Calculated properties

When GeSb4Se4 in P-3m1 is calculated with r2SCAN+rVV10, the absorption cross section per unit volume of a small sphere in water from 400 to 700 nm is 7.8 μm²/μm³ and the absorption cross section per unit volume of a small sphere in water from 700 to 1350 nm is 1.9 μm²/μm³. We ran r2SCAN on ScMgAu2 in Fm-3m and found that its absorption cross section per unit volume of a small sphere in water from 400 to 700 nm is 31 μm²/μm³ and its absorption cross section per unit volume of a small sphere in water from 700 to 1350 nm is 2.7 μm²/μm³. We ran r2SCAN on Mg15Cu in P-6m2 and found that its absorption cross section per unit volume of a small sphere in water from 400 to 700 nm is 4.8 μm²/μm³ and its absorption cross section per unit volume of a small sphere in water from 700 to 1350 nm is 1.0 μm²/μm³. We ran r2SCAN on SrSn2 in P6_3mc and found that its absorption cross section per unit volume of a small sphere in water from 400 to 700 nm is 7.5 μm²/μm³ and its absorption cross section per unit volume of a small sphere in water from 700 to 1350 nm is 1.8 μm²/μm³. When Hf2CuIn in P4/mmm is calculated with r2SCAN, the absorption cross section per unit volume of a small sphere in water from 400 to 700 nm is 18 μm²/μm³ and the absorption cross section per unit volume of a small sphere in water from 700 to 1350 nm is 5.1 μm²/μm³. We ran r2SCAN on Ti4PN2 in Cmcm and found that its absorption cross section per unit volume of a small sphere in water from 400 to 700 nm is 18 μm²/μm³ and its absorption cross section per unit volume of a small sphere in water from 700 to 1350 nm is 4.4 μm²/μm³. We ran r2SCAN on BaIn8 in I4/mmm and found that its absorption cross section per unit volume of a small sphere in water from 400 to 700 nm is 7.2 μm²/μm³ and its absorption cross section per unit volume of a small sphere in water from 700 to 1350 nm is 2.0 μm²/μm³. We ran r2SCAN on Ca2Pt4Zn5 in Fmmm and found that its absorption cross section per unit volume of a small sphere in water from 400 to 700 nm is 22 μm²/μm³ and its absorption cross section per unit volume of a small sphere in water from 700 to 1350 nm is 4.1 μm²/μm³. We ran r2SCAN on Ti4Zn3 in P6/mmm and found that its absorption cross section per unit volume of a small sphere in water from 400 to 700 nm is 19 μm²/μm³ and its absorption cross section per unit volume of a small sphere in water from 700 to 1350 nm is 6.2 μm²/μm³. We ran r2SCAN on La8InAl2 in Immm and found that its absorption cross section per unit volume of a small sphere in water from 400 to 700 nm is 16 μm²/μm³ and its absorption cross section per unit volume of a small sphere in water from 700 to 1350 nm is 3.8 μm²/μm³. We ran r2SCAN on BaCu2Sn2 in C2/m and found that its absorption cross section per unit volume of a small sphere in water from 400 to 700 nm is 16 μm²/μm³ and its absorption cross section per unit volume of a small sphere in water from 700 to 1350 nm is 7.1 μm²/μm³. We ran r2SCAN on NbPdAs2 in Pnma and found that its absorption cross section per unit volume of a small sphere in water from 400 to 700 nm is 12 μm²/μm³ and its absorption cross section per unit volume of a small sphere in water from 700 to 1350 nm is 4.5 μm²/μm³. When La2RhN3 in Immm is calculated with r2SCAN, the absorption cross section per unit volume of a small sphere in water from 400 to 700 nm is 16 μm²/μm³ and the absorption cross section per unit volume of a small sphere in water from 700 to 1350 nm is 7.3 μm²/μm³. When Mn2Ni9Al in P4/mmm is calculated with r2SCAN, the absorption cross section per unit volume of a small sphere in water from 400 to 700 nm is 12 μm²/μm³ and the absorption cross section per unit volume of a small sphere in water from 700 to 1350 nm is 4.8 μm²/μm³. We ran r2SCAN on Cu12Sb4S13 in I-43m and found that its absorption cross section per unit volume of a small sphere in water from 400 to 700 nm is 8.2 μm²/μm³ and its absorption cross section per unit volume of a small sphere in water from 700 to 1350 nm is 2.1 μm²/μm³. We ran r2SCAN on Ba2RuRhGa6 in Immm and found that its absorption cross section per unit volume of a small sphere in water from 400 to 700 nm is 12 μm²/μm³ and its absorption cross section per unit volume of a small sphere in water from 700 to 1350 nm is 3.8 μm²/μm³.